We ran DFT-PBEsol on rhombohedral Ga7N3SbAs3 [R3, No. 146] and found that its cell volume per atom is 18 A^3/atom.